First-principles data

Within r²SCAN with HSE06 band edges, calcium-site lanthanum in grossular (Ca3Al2Si3O12) (optimal growth conditions for forming the defect) (remark: further charges may be stable) is found to have an energy of formation for net charge +1 with the electron chemical potential at the VBM of -3.50 eV.
Within r²SCAN, the (101) surface of Li2TaO3 (Immm) (ending in half a plane of TaO over LiO) is found to have an azimuthally averaged tensile surface stress of 0.6 N/m.